Computed values

clean anatase TiO2(101) surface, ordered monolayer of the amine C12H27N (R-NH2 → RNH2*, R = dodecyl), 3.45 molecules per square nanometre, with 2 in the computational cell by BEEF-vdW on rev-vdW-DF2 geometries (remark: not checked against measurements) => monolayer formation energy per molecule from the uncoated substrate and the vapor (negative values favorable) -1.73 eV
clean α-Al2O3(0001) surface, ordered monolayer of the carboxylic acid C7H6O2 (R-COOH → RCOO* + H*, R = phenyl, H* on a surface anion), 2.56 molecules per square nanometre, with 1 in the computational cell by BEEF-vdW on rev-vdW-DF2 geometries (remark: not checked against measurements) => monolayer formation energy per molecule from the uncoated substrate and the vapor (negative values favorable) -2.18 eV
clean Cu(111) single-crystal surface, ordered monolayer of the thiol C18H38S (R-SH → RS* + ½ H2, R = octadecyl), 4.55 molecules per square nanometre, with 1 in the computational cell by rev-vdW-DF2 (remark: not checked against measurements; without the metal adatoms that real thiolates bind) => monolayer formation energy per molecule from the uncoated substrate and the vapor (negative values favorable) -2.57 eV, SAM formation energy per area vs the unfunctionalized surface and gas-phase precursor (favorable when negative) -11.7 eV/nm²
bare monoclinic HfO2(-111), ordered monolayer of the carboxylic acid C11H5F17O2 (R-COOH → RCOO* + H*, R = 1H,1H,2H,2H-perfluorodecyl, H* on a surface anion), 2.29 molecules per nm², 1 per cell by BEEF-vdW on rev-vdW-DF2 geometries (remark: not checked against measurements) => monolayer formation energy per molecule from the uncoated substrate and the vapor (negative values favorable) -2.85 eV
adsorbate-free monoclinic WO3(001) surface, ordered monolayer of the thiol C10H5F17S (R-SH → RS* + H*, R = 1H,1H,2H,2H-perfluorodecyl, H* on a surface anion), 3.69 molecules per square nanometre, with 2 in the computational cell by rev-vdW-DF2 (remark: not checked against measurements; protons moved, so the layer isn't quite the equation's product) => monolayer formation energy per molecule from the uncoated substrate and the vapor (negative values favorable) -1.62 eV, SAM formation energy per area vs the unfunctionalized surface and gas-phase precursor (favorable when negative) -6.0 eV/nm²
clean W(110) single-crystal surface, ordered monolayer of the phosphonic acid C10H6F17O3P (R-PO(OH)2 → RPO3H* + ½ H2, R = 1H,1H,2H,2H-perfluorodecyl), 2.36 molecules per square nanometre, with 1 in the computational cell by optB88-vdW on rev-vdW-DF2 geometries (remark: not checked against measurements) => monolayer formation energy per molecule from the uncoated substrate and the vapor (negative values favorable) -3.64 eV
adsorbate-free monoclinic ZrO2(-111) surface, ordered monolayer of the thiol C18H38S (R-SH → RS* + H*, R = octadecyl, H* on a surface anion), 4.51 molecules per square nanometre, with 2 in the computational cell by BEEF-vdW on rev-vdW-DF2 geometries (remark: not checked against measurements; protons moved, so the layer isn't quite the equation's product) => monolayer formation energy per molecule from the uncoated substrate and the vapor (negative values favorable) -1.59 eV
clean Ru(0001) single-crystal surface, ordered monolayer of the carboxylic acid C13H26O2 (R-COOH → RCOO* + ½ H2, R = dodecyl), 5.29 molecules per square nanometre, with 1 in the computational cell by r2SCAN+rVV10 on rev-vdW-DF2 geometries (remark: not checked against measurements) => monolayer formation energy per molecule from the uncoated substrate and the vapor (negative values favorable) -2.35 eV, surface work function prior to functionalisation 5.16 eV
clean Mo(110) single-crystal surface, ordered monolayer of the sulfonic acid C18H38O3S (R-SO3H → RSO3* + ½ H2, R = octadecyl), 3.58 molecules per square nanometre, with 1 in the computational cell by optB88-vdW on rev-vdW-DF2 geometries (remark: not checked against measurements) => monolayer formation energy per molecule from the uncoated substrate and the vapor (negative values favorable) -4.62 eV
Si(100)-(2×1), with one H on each dimer atom, ordered monolayer of the alkene C12H7F17 (Si-H* + R-CH=CH2 → Si-CH2CH2R*, R = 1H,1H,2H,2H-perfluorodecyl), 3.38 molecules per nm², 2 per cell by optB88-vdW on rev-vdW-DF2 geometries (remark: not checked against measurements) => monolayer formation energy per molecule from the uncoated substrate and the vapor (negative values favorable) -2.64 eV
clean Co(0001) single-crystal surface, ordered monolayer of the amine C12H27N (R-NH2 → RNH2*, R = dodecyl), 3.81 molecules per square nanometre, with 1 in the computational cell by r2SCAN+rVV10 on rev-vdW-DF2 geometries (remark: not checked against measurements) => monolayer formation energy per molecule from the uncoated substrate and the vapor (negative values favorable) -1.85 eV, surface work function prior to functionalisation 5.12 eV
α-quartz SiO2(0001) surface with a geminal silanol density of 9.7 nm⁻², ordered monolayer of the aminosilane C8H21NSi (O-H* + R-SiMe2(NMe2) → O-SiMe2R* + HNMe2, R = butyl), 2.44 molecules per square nanometre, with 2 in the computational cell by r2SCAN+rVV10 on rev-vdW-DF2 geometries (remark: not checked against measurements) => monolayer formation energy per molecule from the uncoated substrate and the vapor (negative values favorable) -0.87 eV
bare Ta(110), ordered monolayer of the phosphonic acid C4H11O3P (R-PO(OH)2 → RPO3H* + ½ H2, R = butyl), 4.35 molecules per nm², 1 per cell by r2SCAN+rVV10 on rev-vdW-DF2 geometries (remark: not checked against measurements) => monolayer formation energy per molecule from the uncoated substrate and the vapor (negative values favorable) -3.54 eV, surface work function prior to functionalisation 5.01 eV
bare (111) surface of Cu2O, ordered monolayer of the phosphonic acid C6H6F9O3P (R-PO(OH)2 → RPO3H* + H*, R = 1H,1H,2H,2H-perfluorohexyl, H* on a surface anion), 2.15 molecules per square nanometre, with 2 in the computational cell by BEEF-vdW on rev-vdW-DF2 geometries (remark: not checked against measurements; a non-stoichiometric surface may be more stable; a proton has passed between the heads, so the equation gives their average form; includes a rearrangement of the surface) => monolayer formation energy per molecule from the uncoated substrate and the vapor (negative values favorable) -2.36 eV
(0001) face of beta-Si3N4 covered with 6.0 OH and 6.0 NH per nm², ordered monolayer of the aminosilane C14H16F17NSi (O-H* + R-SiMe2(NMe2) → O-SiMe2R* + HNMe2, R = 1H,1H,2H,2H-perfluorodecyl), 2 molecules per square nanometre, with 1 in the computational cell by BEEF-vdW on rev-vdW-DF2 geometries (remark: not checked against measurements) => monolayer formation energy per molecule from the uncoated substrate and the vapor (negative values favorable) -1.58 eV
clean Au(111) single-crystal surface, ordered monolayer of the thiol C11H25NS (R-SH → RS* + ½ H2, R = 11-aminoundecyl), 5.49 molecules per square nanometre, with 2 in the computational cell by r2SCAN+rVV10 on rev-vdW-DF2 geometries (remark: not checked against measurements; without the metal adatoms that real thiolates bind; without the herringbone reconstruction) => monolayer formation energy per molecule from the uncoated substrate and the vapor (negative values favorable) -1.49 eV
bare (100) surface of TiN, ordered monolayer of the phosphonic acid C8H19O3P (R-PO(OH)2 → RPO3H* + ½ H2, R = octyl), 3.74 molecules per square nanometre, with 1 in the computational cell by optB88-vdW on rev-vdW-DF2 geometries (remark: not checked against measurements) => monolayer formation energy per molecule from the uncoated substrate and the vapor (negative values favorable) -4.10 eV